Within rev-vdW-DF2, COOH adsorbed on a Ru(101̄5) slab already carrying 2.4 Me-amd per nm² (1.69 nm² cell, Me-amd: N,N'-dimethylacetamidinate) (remark: this method missed its lab check on clean surfaces; the clean surface's cell may differ in width) is found to have a ΔΔE_ads vs. clean surface (positive = weaker binding) of -0.02 eV.
HCHO adsorbed on the Rh(111) surface with 1.9 preadsorbed Cp ligands per nm² (slab area 1.57 × 10⁻¹⁴ cm² per cell) was studied in RPBE//rev-vdW-DF2 (remark: the same calculation in rev-vdW-DF2 missed its lab check on clean surfaces; the clean surface's cell may differ in width), where its ΔΔE_ads vs. clean surface (positive = weaker binding) equals 0.08 eV.
Within RPBE//rev-vdW-DF2, SiH2Cl2 adsorbed on Ni-terminated δ-Ni2Si(100) (axes b < a < c) precovered with 5.7 Cl per nm² (1.05 nm² cell) (remark: the same calculation in rev-vdW-DF2 missed its lab check on clean surfaces; the layer rearranges into a higher form than its reference, and a lower one may exist; it may split as it lands) is found to have a ΔΔE_ads vs. clean surface (positive = weaker binding) of 0.94 eV.
Within optB88-vdW//rev-vdW-DF2, C₂H₅ adsorbed on (CH₃)₃CN-precovered Mo(110) with 2.9 (CH₃)₃CN per nm² (slab area 1.75 × 10⁻¹⁴ cm² per cell) (remark: the same calculation in rev-vdW-DF2 missed its lab check on clean surfaces; the clean surface's cell may differ in width) is found to have a ΔΔE_ads vs. clean surface (positive = weaker binding) of 0.27 eV.
NH₃ adsorbed on the Ir(211) surface with 1.6 preadsorbed Cp ligands per nm² (slab area 1.82 × 10⁻¹⁴ cm² per cell) was studied in optB88-vdW//rev-vdW-DF2 (remark: the same calculation in rev-vdW-DF2 missed its lab check on clean surfaces; the clean surface's cell may differ in width), where its ΔΔE_ads vs. clean surface (positive = weaker binding) equals 0.27 eV.
Within r²SCAN+rVV10//rev-vdW-DF2, adsorbed SiH₂I₂ on the Si-terminated (111) surface of C54-phase TiSi₂ at a CH₃CH(CH₃)O precoverage of 4.4 nm⁻² (slab area 1.36 × 10⁻¹⁴ cm² per cell) (remark: the same calculation in rev-vdW-DF2 missed its lab check on clean surfaces; the surface itself rearranges; the layer rearranges into a lower form than its reference; an adsorbed state may be short-lived; a pose with a barely broken bond is lower; it may split as it lands; the search may have missed a lower arrangement of the layer; it binds differently on the clean surface) is found to have a ΔΔE_ads vs. clean surface (positive = weaker binding) of 0.14 eV.
SiHCl₃ adsorbed on the Cl-precovered (8.5 nm⁻²), Co/Si-terminated CoSi(100) surface (slab area 1.17 × 10⁻¹⁴ cm² per cell) was studied in r²SCAN+rVV10//rev-vdW-DF2 (remark: the same calculation in rev-vdW-DF2 missed its lab check on clean surfaces; the surface itself rearranges; a pose with a barely broken bond is lower; an adsorbed state may be short-lived; it may split as it lands; the slab's lower magnetic state isn't used; it binds differently on the clean surface), where its ΔΔE_ads vs. clean surface (positive = weaker binding) equals 0.89 eV.
Within r²SCAN+rVV10//rev-vdW-DF2, AlH(CH₃)₂ adsorbed at Al/Ni-terminated NiAl(110) with 2.4 nm⁻² of pre-adsorbed dmap (1.64 nm² cell, dmap: 1-dimethylamino-2-propoxide) (remark: the same calculation in rev-vdW-DF2 missed its lab check on clean surfaces; the layer rearranges into a higher form than its reference, and a lower one may exist; an adsorbed state may be short-lived; the layer has a lower arrangement that the search missed; the clean surface's cell may differ in width; it binds differently on the clean surface) is found to have a ΔΔE_ads vs. clean surface (positive = weaker binding) of 0.04 eV.
Within RPBE//rev-vdW-DF2, Ru/Si-terminated CsCl-type RuSi(110) precovered with 10.3 H per nm², with RuF₅ adsorbed (slab area 0.97 × 10⁻¹⁴ cm² per cell) (remark: the same calculation in rev-vdW-DF2 missed its lab check on clean surfaces; the layer rearranges into a higher form than its reference, and a lower one may exist; it may split as it lands; an adsorbed state may be short-lived) is found to have a ΔΔE_ads vs. clean surface (positive = weaker binding) of 0.12 eV.
Within optB88-vdW//rev-vdW-DF2, Si₂H₆ on the Si-terminated (110) surface of Mo₃Si precovered with 5.9 I/nm² (slab area 1.35 × 10⁻¹⁴ cm² per cell) (remark: the same calculation in rev-vdW-DF2 missed its lab check on clean surfaces; it may split as it lands; an adsorbate has partly split; it binds differently on the clean surface) is found to have a ΔΔE_ads vs. clean surface (positive = weaker binding) of 1.17 eV.
Within RPBE//rev-vdW-DF2, SiH₂CH₃(ads) on Si-terminated t-WSi₂(112) (Cl precoverage = 8.0 nm⁻²) (slab area 1.24 × 10⁻¹⁴ cm² per cell) (remark: the same calculation in rev-vdW-DF2 missed its lab check on clean surfaces; the surface itself rearranges; the layer rearranges into a higher form than its reference, and a lower one may exist; an adsorbed state may be short-lived; the layer has a lower arrangement that the search missed; may include a further rebuilding of the surface) is found to have a ΔΔE_ads vs. clean surface (positive = weaker binding) of 1.35 eV.
SiH₄ adsorbed at Ni/Si-terminated NiSi(111) with 1.9 nm⁻² of pre-adsorbed dmap (1.54 nm² cell, dmap: 1-dimethylamino-2-propoxide) was studied in r²SCAN+rVV10//rev-vdW-DF2 (remark: the same calculation in rev-vdW-DF2 missed its lab check on clean surfaces; an adsorbed state may be short-lived; the layer has a lower arrangement that the search missed; the clean surface's cell may differ in width; it binds differently on the clean surface), where its ΔΔE_ads vs. clean surface (positive = weaker binding) equals -0.20 eV.